Formula  System  Functional  Remark  Result
a-In-Ga-O (cation ratio In:Ga = 1:1)  Ga atom (bonded to 4 O; 3.86 Å from the defect) at an O vacancy holding one H (charge -1; as H on metal; the missing O was bonded to 3 In and 1 Ga; nearest metals Ga at 1.5 Å, In at 2.4 Å, In at 2.4 Å, In at 2.5 Å and Ga at 3.6 Å)  r²SCAN  such values missed their lab check; a learned potential made the glass; it may ionize in a larger cell; metals trap two of the electrons, and in HSE06 such forms are almost never as stable as charge +1  quadrupole interaction constant C_Q of the ⁷¹Ga nucleus 15.2 MHz; ηQ 0.67
amorphous In-Ga-Zn oxide (In:Ga:Zn = 1:1:2)  Ga atom (bonded to 4 O; 3.39 Å from the defect) at interstitial H (charge -1; as H on metal; nearest metals Zn at 1.7 Å, In at 2.0 Å, In at 2.8 Å, Zn at 3.1 Å and Ga at 3.4 Å)  HSE06 on r2SCAN geometries  such values missed their lab check; a learned potential made the glass; usually not the lowest form at this charge; the sign means little, as η is near 1  quadrupole interaction constant C_Q of the ⁷¹Ga nucleus 10.9 MHz
amorphous-phase Ga2O3  Ga atom (bonded to 5 O; 3.37 Å from the defect) at an O vacancy (charge +2; the missing O was bonded to 2 Ga; nearest metals Ga at 2.5 Å, Ga at 2.9 Å, Ga at 3.2 Å, Ga at 3.4 Å and Ga at 3.6 Å)  r²SCAN  such values missed their lab check; a learned potential made the glass; includes a lasting rearrangement of the glass  quadrupole interaction constant C_Q of the ⁷¹Ga nucleus -20.7 MHz; ηQ 0.30
a-In-Ga-O (cation ratio In:Ga = 1:5)  Ga atom (bonded to 4 O at 1.79 to 1.93 Å), quenched, defect-free, sample ID 5  LAK on r2SCAN geometries  such values missed their lab check; a learned potential made the glass  quadrupole interaction constant C_Q of the ⁷¹Ga nucleus -27.1 MHz
a-In–Ga–Zn–O with cation ratio In:Ga:Zn = 1:4:1  Ga atom (bonded to 4 O; 2.97 Å from the defect) at an O vacancy (charge +2; the missing O was bonded to 2 Ga and 1 Zn; nearest metals Zn at 2.0 Å, Ga at 2.4 Å, Ga at 3.0 Å, Zn at 3.5 Å and In at 3.6 Å)  r²SCAN  such values missed their lab check; a learned potential made the glass; the sign means little, as η is near 1  quadrupole interaction constant C_Q of the ⁷¹Ga nucleus 19.8 MHz; ηQ 0.98
amorphous InGaZnO4 quenched at 3 K/ps  Ga atom (bonded to 4 O; 2.42 Å from the defect) at interstitial H (charge -1; as a hydroxyl; nearest metals Ga at 2.4 Å, Ga at 2.4 Å, Zn at 2.6 Å, Ga at 3.2 Å and Ga at 3.3 Å)  HSE06 on r2SCAN geometries  such values missed their lab check; a learned potential made the glass; it may ionize in a larger cell; metals trap two of the electrons, and in HSE06 such forms are almost never as stable as charge +1; the sign means little, as η is near 1  quadrupole interaction constant C_Q of the ⁷¹Ga nucleus -16.3 MHz
a-Ga-Zn-O (cation ratio Ga:Zn = 1:2)  Ga atom (bonded to 5 O; to 4 O without the defect; 3.66 Å from the defect) at an O vacancy (charge 0; the missing O was bonded to 1 Ga and 2 Zn; nearest metals Zn at 1.3 Å, Ga at 1.6 Å, Zn at 1.7 Å, Zn at 3.4 Å and Ga at 3.5 Å)  HSE06 on r2SCAN geometries  such values missed their lab check; a learned potential made the glass  quadrupole interaction constant C_Q of the ⁷¹Ga nucleus 16.0 MHz
a-Ga-Zn-O (cation ratio Ga:Zn = 5:1)  Ga atom (bonded to 5 O at 1.87 to 2.09 Å), quenched, defect-free, sample ID 3  LAK on r2SCAN geometries  such values missed their lab check; a learned potential made the glass  quadrupole interaction constant C_Q of the ⁷¹Ga nucleus 15.8 MHz
a-In–Ga–Zn–O with cation ratio In:Ga:Zn = 2:1:2  Ga atom (bonded to 4 O; 2.76 Å from the defect) at interstitial H (charge +1; as a hydroxyl; nearest metals Zn at 2.4 Å, Zn at 2.4 Å, In at 2.5 Å, In at 2.6 Å and Ga at 2.7 Å)  r²SCAN  such values missed their lab check; a learned potential made the glass; the sign means little, as η is near 1  quadrupole interaction constant C_Q of the ⁷¹Ga nucleus -14.8 MHz; ηQ 0.94
a-In–Ga–Zn–O with cation ratio In:Ga:Zn = 2:3:1  Ga atom (bonded to 4 O; 3.85 Å from the defect) at an O vacancy with one H 2.5 Å away (charge -1; as H on metal; the missing O was bonded to 2 Ga and 1 Zn; the metals nearest to the vacant site are Ga at 1.4 Å, Zn at 1.6 Å, Ga at 2.9 Å, Ga at 3.4 Å and Zn at 3.4 Å)  LAK on r2SCAN geometries  such values missed their lab check; a learned potential made the glass; metals trap two of the electrons, and in HSE06 such forms are almost never as stable as charge +1  quadrupole interaction constant C_Q of the ⁷¹Ga nucleus 18.8 MHz
amorphous In-Ga oxide (In:Ga = 3:1)  Ga atom (bonded to 5 O; to 4 O without the defect; 3.78 Å from the defect) at an O vacancy holding one H (charge +1; as H on metal; the missing O was bonded to 3 In and 1 Ga; nearest metals In at 2.0 Å, In at 2.4 Å, Ga at 2.5 Å, In at 2.6 Å and In at 2.8 Å)  LAK on r2SCAN geometries  such values missed their lab check; a learned potential made the glass; includes a lasting rearrangement of the glass  quadrupole interaction constant C_Q of the ⁷¹Ga nucleus 21.3 MHz
amorphous In-Ga-Zn oxide (In:Ga:Zn = 2:1:1)  Ga atom (bonded to 4 O; 3.32 Å from the defect) at an O vacancy with one H 3.7 Å away (charge -1; as H on metal; the missing O was bonded to 1 In, 1 Ga and 1 Zn; the metals nearest to the vacant site are In at 2.2 Å, In at 2.6 Å, Ga at 3.3 Å, Zn at 3.6 Å and Ga at 3.8 Å)  r²SCAN  such values missed their lab check; a learned potential made the glass; it may ionize in a larger cell; metals trap two of the electrons, and in HSE06 such forms are almost never as stable as charge +1; includes a lasting rearrangement of the glass  quadrupole interaction constant C_Q of the ⁷¹Ga nucleus -19.5 MHz; ηQ 0.34
a-Ga-Zn-O (cation ratio Ga:Zn = 2:1)  Ga atom (bonded to 5 O at 1.84 to 2.04 Å), quenched, defect-free, sample ID 8  LAK on r2SCAN geometries  such values missed their lab check; a learned potential made the glass; the sign means little, as η is near 1  quadrupole interaction constant C_Q of the ⁷¹Ga nucleus 11.5 MHz
a-Ga-Zn-O (cation ratio Ga:Zn = 1:1)  Ga atom (bonded to 4 O at 1.82 to 1.91 Å) (the higher in coupling of 2 such), quenched, defect-free, sample ID 3  r2SCAN with semicore states  such values missed their lab check; a learned potential made the glass  quadrupole interaction constant C_Q of the ⁷¹Ga nucleus 18.2 MHz
a-In-Ga-O (cation ratio In:Ga = 1:2)  Ga atom (bonded to 4 O; 2.60 Å from the defect) at interstitial H (charge -1; as a hydroxyl; nearest metals Ga at 2.4 Å, Ga at 2.5 Å, Ga at 2.6 Å, Ga at 2.6 Å and In at 2.8 Å)  HSE06 on r2SCAN geometries  such values missed their lab check; a learned potential made the glass; metals trap two of the electrons, and in HSE06 such forms are almost never as stable as charge +1; includes a lasting rearrangement of the glass  quadrupole interaction constant C_Q of the ⁷¹Ga nucleus -24.1 MHz
a-In–Ga–Zn–O with cation ratio In:Ga:Zn = 2:1:3  Ga atom (bonded to 4 O; 3.78 Å from the defect) at interstitial H (charge +1; as a hydroxyl; nearest metals In at 2.7 Å, In at 2.8 Å, Zn at 2.8 Å, Zn at 2.8 Å and Ga at 3.1 Å)  HSE06 on r2SCAN geometries  such values missed their lab check; a learned potential made the glass; includes a lasting rearrangement of the glass  quadrupole interaction constant C_Q of the ⁷¹Ga nucleus 20.1 MHz